Computed values

compound	space group	case	theory	remark	average phonon energy for hole capture in charge state -1 [meV]
alpha-Ge	-	Ru$_{\mathrm{Ge}}$ center	r²SCAN with HSE06 band edges	an unsure finite-size correction; unreliable, as a larger cell changes the relaxation energy greatly; this method missed its lab check on levels	21
zinc-blende GeSi	F$\bar{4}$3m	Pt$_{\mathrm{Ge}}$ center	HSE	unreliable, as a larger cell changes the relaxation energy greatly	34